According to r2SCAN meta-GGA, chromium iron silicide (CrFe11Si4) (space group P4mm, #99) (remark: the magnetic order is undecided) has a magnetic moment of 0.00 Bohr magnetons per atom. According to r2SCAN meta-GGA, barium iridium germanide (BaIrGe3) (space group I4mm, #107) has a calculated energy band gap of 0.00 eV. According to r²SCAN+rVV10, SrSbBr (space group P21/m) has a formation energy of -1.66 eV atom⁻¹. According to r2SCAN meta-GGA, P2Te2O9 (space group Cc) has a B0 of 60 GPa. According to r²SCAN+U, with PBEsol+U's ε∞, Li4FeSbO6 (space group C2, #5) has a max. k_t² of 0.0 %, a maximum piezoelectric voltage constant g33 of 7.4 mV m/N, a maximum piezoelectric energy-harvesting FOM (e31,f)²/(ε_0ε_r) of 0.1 GPa and a highest piezoelectric coupling k² for thickness-shear vibration of 0.1 %. According to r2SCAN meta-GGA, CsScW2O8 (space group P-3m1) has a B0 of 29 GPa. At the DD-r²SCANH with spin-orbit coupling level, magnesium zinc sulfide (Mg2ZnS3) (space group Cc, #9) shows a calculated energy band gap of 5.03 eV. According to Boltzmann equation in the hybrid HSE06, titanium tin oxide (TiSn3O8) (space group Immm, #71) has a relative coherence contribution to the lattice thermal conductivity at room temperature (BTE, HSE06) of 2.00 %, a max-to-min anisotropy ratio of the phonon thermal conductivity at room temperature from HSE06 BTE calculations of 1.50, a smallest eigenvalue of κ_lat (HSE06, phonon BTE, T = 300 K) of 17.27 W m-1 K-1, a mean relative phonon linewidth at room temperature (BTE, HSE06) of 1.40 % and a Tr(κph)/3 at room temperature at the HSE06 level of 20.95 W m-1 K-1. According to HSE06, on the structure from r²SCAN+U, barium chromium oxide (BaCr2O4) (space group Pmmn, #59) has an electronic contribution to the relative permittivity at the HSE06 level of 4.06. According to r²SCAN+U, Mn2Ge3O8 (space group P4332, #212) has a mass per unit volume of 5.13 g cm⁻³ and an energy relative to competing phases of 18 meV/atom. At the r2SCAN meta-GGA level, hafnium rhodium silicide (HfRhSi) (space group Pnma, #62) shows a mass per unit volume of 10.97 g cm⁻³, an energy relative to competing phases of -60 meV/atom, an E_coh of 6.61 eV atom⁻¹ and a D(EF) of 0.64 per eV per atom. At the r2SCAN meta-GGA level, lanthanum oxide (La2O) (space group R-3m, #166) shows a bandwidth of hyperbolic dispersion of 0.00 eV, a C*ab of 13, a lightness index L* of 78, an a* of 1, a b* component in CIE L*a*b* color space of 13 and a lowest principal plasma energy of 0.84 eV.